| crystal | space group | system | method | work function φ [eV] |
|---|---|---|---|---|
| (010) AuY surface | Cmcm | - | r2SCAN+rVV10 | 3.45 |
| (100) ullmannite NiSSb surface | - | spin polarization neglected | r2SCAN+rVV10 | 4.81 |
| (110) Ba2Pd6Sb surface | C2/m | - | r²SCAN | 2.53 |
| (112) PbSe2 surface | I4/mcm | - | r2SCAN+rVV10 | 4.49 |
| (010) Au5Ba4Rb surface | Cmcm | - | PBE | 1.50 |
| SrPt2Si2 | P4/nmm | (100) surface | r²SCAN | 3.74 |
| (110) LuPt surface | Pm-3m | - | r2SCAN+rVV10 | 3.59 |
| (001) Ag2Ba3Pd2 surface | Immm | - | r²SCAN | 2.07 |
| Ir2SiB2 | I4/mmm | (001) surface | PBE | 4.71 |
| Er2Pt | Fm-3m | (110) surface | r²SCAN | 2.85 |
| (0001) K2Pt3 surface | P-3m1 | - | r2SCAN+rVV10 | 2.26 |
| ThPtGe2Si | I4mm | (100) surface | r2SCAN+rVV10 | 4.14 |